We ran SevenNet-l3i5 (machine-learned potential) on Ca2Ge4Se3S3 (space group P2/m) (remark: without LO-TO splitting) and found that its highest-frequency Γ mode without LO–TO splitting is 234 1/cm.
We ran GGA-PBEsol on Y2W (space group #139) (under 8 GPa pressure) (remark: without LO-TO splitting) and found that its highest-frequency Γ mode without LO–TO splitting is 204 1/cm.
When MnFeHfGa2 (space group #119) is calculated with LDA (remark: without LO-TO splitting), the highest-frequency Γ mode without LO–TO splitting is 307 1/cm.
When IrSeBr (space group #59) is calculated with rVV10 (remark: without LO-TO splitting), the highest-frequency Γ mode without LO–TO splitting is 240 1/cm.
When MgAu2CoC (space group #123) is calculated with GGA-PBEsol (remark: without LO-TO splitting), the highest-frequency Γ mode without LO–TO splitting is 686 1/cm.
We ran MACE-MPA-0 (machine-learned potential) on WAsS5 (space group #15) (remark: without LO-TO splitting) and found that its highest-frequency Γ mode without LO–TO splitting is 353 1/cm.
When Ba2NbO4 (space group I4/mmm) is calculated with GGA-PBEsol (remark: without LO-TO splitting), the highest-frequency Γ mode without LO–TO splitting is 534 1/cm.
We ran SevenNet-0 (machine-learned potential) on Rb2NaNF6 (space group Fm-3m) (remark: without LO-TO splitting) and found that its highest-frequency Γ mode without LO–TO splitting is 552 1/cm.
We ran PET-MAD-S 1.6 (machine-learned potential) on Ta5Zn3 (space group #140) (remark: without LO-TO splitting) and found that its highest-frequency Γ mode without LO–TO splitting is 290 1/cm.
When Cd5HgS3Te3 (space group #8) is calculated with Stillinger-Weber (force field) (remark: without LO-TO splitting), the highest-frequency Γ mode without LO–TO splitting is 353 1/cm.
When BaAuSn (space group #47) is calculated with GGA-PBEsol (remark: without LO-TO splitting), the highest-frequency Γ mode without LO–TO splitting is 153 1/cm.
We ran LDA on BaNiBr6 (space group #166) (remark: without LO-TO splitting) and found that its highest-frequency Γ mode without LO–TO splitting is 268 1/cm.
We ran SevenNet-0 (machine-learned potential) on La4AgSe7 (space group #12) (remark: without LO-TO splitting) and found that its highest-frequency Γ mode without LO–TO splitting is 176 1/cm.
We ran GGA-PBEsol on LiAu4 (space group #71) (remark: without LO-TO splitting) and found that its highest-frequency Γ mode without LO–TO splitting is 324 1/cm.
When ZrGeSi4N8 (space group #82) is calculated with GFN1-xTB (tight binding) (remark: without LO-TO splitting), the highest-frequency Γ mode without LO–TO splitting is 848 1/cm.
When TlKIn2O2 (space group #8) is calculated with MACE-MPA-0 (machine-learned potential) (remark: without LO-TO splitting), the highest-frequency Γ mode without LO–TO splitting is 350 1/cm.